DFT results

With LDA, we obtain for C4 Nb1 Ta2 Ti1 [No. 65] ((001) in-plane biaxial strain of +1.6%, no out-of-plane cell relaxation) a density of states within about 0.2 eV of the Fermi level of 0.329 states/eV per atom, an energy relative to the unstrained cell of 12.90 meV/atom and a mean in-plane stress, positive in tension of 11.99 GPa.
Calculations on La1 Pt3 Zn2 [No. 65] (uniaxial strain ∥ [010]: +1.6%) with r2SCAN (remark: doubtful: the k-mesh, or the interpolation on it, may be too coarse) yield a density of states within about 0.2 eV of the Fermi level of 0.488 states/eV per atom.
Calculations on S1 Ta1 Te1 [No. 187] with PBEsol yield a density of states within about 0.2 eV of the Fermi level of 1.144 states/eV per atom.
With optB88-vdW, we obtain for Hf1 N5 Ti4 [No. 71] (pressure: 8 GPa) a density of states within about 0.2 eV of the Fermi level of 0.409 states/eV per atom.